Crystal & System & Theory & Remark & Result \\
\hline
low-density a-InGaZnO₄ (ρ = 5.53 g/cm³) & In atom (with a share of the trapped electrons; neighbours O at 2.15, 2.17, 2.18 and 2.52 Å; nearest metal In at 2.77 Å; 2.07 Å from the defect) at an O vacancy holding one H (charge -1; as H on metal; the missing O was bonded to 2 In and 1 Ga; nearest metals In at 1.4 Å, In at 2.1 Å, Ga at 2.7 Å, Ga at 3.2 Å and Zn at 3.2 Å) & HSE06 on r2SCAN geometries & such values missed their lab check, which had only other elements; a learned potential made the glass; it may ionize in a larger cell; metals trap two of the electrons, and in HSE06 such forms are almost never as stable as charge +1 & C_Q(¹¹⁵In) -337 MHz; electric field gradient asymmetry parameter 0.47 \\
amorphous In-Ga oxide (In:Ga = 2:1) & In atom (bonded to 5 O; 3.95 Å from the defect) at interstitial H (charge -1; as H on metal; nearest metals In at 1.9 Å, In at 2.0 Å, In at 2.4 Å, Ga at 2.7 Å and Ga at 3.2 Å) & HSE06 on r2SCAN geometries & such values missed their lab check, which had only other elements; a learned potential made the glass; usually not the lowest form at this charge & C_Q(¹¹⁵In) -283 MHz \\
a-InZnO (In:Zn = 1:1) & In atom (bonded to 6 O; to 5 O without the defect; 3.20 Å from the defect) at interstitial H (charge -1; as H on metal; nearest metals Zn at 1.6 Å, In at 1.9 Å, Zn at 2.4 Å, Zn at 2.7 Å and In at 2.8 Å) & LAK on r2SCAN geometries & such values missed their lab check, which had only other elements; a learned potential made the glass; usually not the lowest form at this charge & C_Q(¹¹⁵In) -186 MHz \\
a-In–Ga–Zn–O with cation ratio In:Ga:Zn = 3:1:1 & In atom (bonded to 5 O and 1 H; to 6 O without the defect; 2.15 Å from the defect) at an O vacancy holding one H (charge -1; as H on metal; the missing O was bonded to 2 In and 1 Ga; nearest metals Ga at 1.9 Å, In at 2.2 Å, In at 2.5 Å, In at 3.5 Å and In at 3.7 Å) & HSE06 on r2SCAN geometries & such values missed their lab check, which had only other elements; a learned potential made the glass; it may ionize in a larger cell; metals trap two of the electrons, and in HSE06 such forms are almost never as stable as charge +1 & C_Q(¹¹⁵In) 270 MHz \\
amorphous In-Ga-Zn oxide (In:Ga:Zn = 2:1:1) & In atom (bonded to 6 O at 2.09 to 2.35 Å), defect-free, quenched sample 5 & HSE06 on r2SCAN geometries & such values missed their lab check, which had only other elements; a learned potential made the glass; the sign means little, as η is near 1 & C_Q(¹¹⁵In) 185 MHz \\
a-In–Ga–Zn–O with cation ratio In:Ga:Zn = 4:1:1 & In atom (bonded to 6 O; to 5 O without the defect; 2.34 Å from the defect) at interstitial H (charge -1; as a hydroxyl; nearest metals In at 2.3 Å, Zn at 2.4 Å, In at 2.5 Å, Zn at 2.5 Å and In at 2.7 Å) & LAK on r2SCAN geometries & such values missed their lab check, which had only other elements; a learned potential made the glass; it may ionize in a larger cell; metals trap two of the electrons, and in HSE06 such forms are almost never as stable as charge +1; the sign means little, as η is near 1 & C_Q(¹¹⁵In) -243 MHz \\
a-In–Ga–Zn–O with cation ratio In:Ga:Zn = 10:1:1 & In atom (bonded to 6 O and 1 H; to 6 O without the defect; 2.05 Å from the defect) at an O vacancy holding one H (charge +1; as H on metal; the missing O was bonded to 4 In; nearest metals In at 2.1 Å, In at 2.2 Å, In at 2.3 Å, In at 2.6 Å and In at 3.5 Å) & r2SCAN & such values missed their lab check, which had only other elements; a learned potential made the glass & C_Q(¹¹⁵In) -218 MHz; electric field gradient asymmetry parameter 0.57 \\
a-In–Ga–Zn–O with cation ratio In:Ga:Zn = 3:1:2 & In atom (bonded to 5 O; 3.65 Å from the defect) at interstitial H (charge -1; as a hydroxyl; nearest metals Ga at 2.4 Å, In at 2.6 Å, In at 2.7 Å, Zn at 3.3 Å and In at 3.6 Å) & HSE06 on r2SCAN geometries & such values missed their lab check, which had only other elements; a learned potential made the glass; it may ionize in a larger cell; metals trap two of the electrons, and in HSE06 such forms are almost never as stable as charge +1 & C_Q(¹¹⁵In) 191 MHz \\
a-In–Ga–Zn–O with cation ratio In:Ga:Zn = 4:2:3 & In atom (bonded to 5 O; 2.81 Å from the defect) at interstitial H (charge +1; as a hydroxyl; nearest metals Zn at 2.4 Å, In at 2.4 Å, In at 2.7 Å, In at 2.8 Å and In at 3.0 Å) & HSE06 on r2SCAN geometries & such values missed their lab check, which had only other elements; a learned potential made the glass & C_Q(¹¹⁵In) -265 MHz \\
a-InZnO (In:Zn = 5:1) & In atom (bonded to 6 O; 3.17 Å from the defect) at interstitial H (charge -1; as a hydroxyl; nearest metals In at 2.6 Å, In at 2.7 Å, In at 2.8 Å, In at 2.9 Å and In at 2.9 Å) & HSE06 on r2SCAN geometries & such values missed their lab check, which had only other elements; a learned potential made the glass; it may ionize in a larger cell; metals trap two of the electrons, and in HSE06 such forms are almost never as stable as charge +1; includes a lasting rearrangement of the glass & C_Q(¹¹⁵In) -251 MHz \\